Task: estimate the PBEsol+DMFT result for the (110) facet of cubic GaNiRuMn [F-43m] (4.1 Å slab).
Answer: largest lasting moment of a d shell in the paramagnet 3.774 μB and largest instantaneous moment of a d shell 3.897 μB

Q: What does r²SCAN+rVV10 give for substitutional Ti on the Cd site in wurtzite-stannite CdCu₂SiS₄ (sublattice concentration 1/4) (remark: doubtful: it includes the strain energy of another functional's geometry)?
A: The substitution energy is -0.57 eV.

Q: What does hybrid DFT (HSE06) give for the (100) facet of tetragonal Ni₂YbP₂ [I4/mmm] (5.8 Å slab)?
A: The density of states within about 0.2 eV of the Fermi level is 0.363 states/eV per atom.

Task: estimate the rigid-ion Morse (force field) result for rhombohedral Ti₂SrBaO₆ [R3m] (remark: doubtful).
Answer: elastic Debye temperature 580.5 K

Task: estimate the DFT-PBEsol result for the (11-20) facet of trigonal NiCo₄Fe [P3m1] (6.1 Å slab).
Answer: net magnetic moment 1.74 μB per atom

Task: estimate the hybrid DFT (HSE06) result for monoclinic Y₂La₁₆Mg₉ [C2/m] (short dopant–dopant distance).
Answer: density of states within about 0.4 eV of the Fermi level 0.961 states/eV per atom

Task: estimate the DFT (LDA) result for TaMnNi6 [P4/mmm].
Answer: density of states within about 0.4 eV of the Fermi level 0.577 states/eV per atom, spin polarisation near the Fermi level 29.17 % and largest spin moment on one atom 3.330 μB

Q: What does DFT-PBEsol give for SrCa4Bi2O2 [Pmm2]?
A: The hole mass (harmonic mean over directions) is 0.166 m_e, the shear modulus (Hill average) is 31.70 GPa, the Young's modulus (Hill average) is 79.14 GPa, the highest zone-centre vibration of the computed cell is 420.1 cm⁻¹, the energy of mixing from Sr5Bi2O2 and Ca5Bi2O2 in the P4/mmm structure is 9.630 meV/atom and the Poisson's ratio (Hill average) is 0.248.

Task: estimate the BEEF-vdW result for substitutional C on the N site (site 3 of 3) in rhombohedral ZrHf₃N₃ [R3m] (sublattice concentration 1/12).
Answer: density of states within about 0.4 eV of the Fermi level 0.445 states/eV per atom

Q: What does DFT (r2SCAN) give for tetragonal Co₄Ir [I4/m]?
A: The net magnetic moment is 1.72 μB per atom.

Task: estimate the hybrid DFT (HSE06) result for substitutional Sr on the Y site in trigonal GaYN₂ [P3m1] (sublattice concentration 1/9).
Answer: calculated widest gap near the Fermi level 1.614 eV, calculated gap between filled and empty levels 1.614 eV, net spin moment of the cell 1 μB and largest spin moment on one atom 0.585 μB

Q: What does hybrid DFT (HSE06) give for Au substituting for Ag (next to 8 Ag and 4 Al) in Ag3Al [C2/c] (1 in 24) (remark: doubtful: it includes the strain energy of another functional's geometry)?
A: The substitution energy is -0.42 eV.